We ran r²SCAN on the Si-terminated (001) surface of MnP-type NiSi with one Cl adatom per supercell (cut with its top layer 0.59 Å above the next (Ni) layer, 103 Å² surface cell) (remark: the bare face reconstructs in this cell) and found that its d_Si-Cl (mean, added atom–substrate bonds) is 2.08 Å.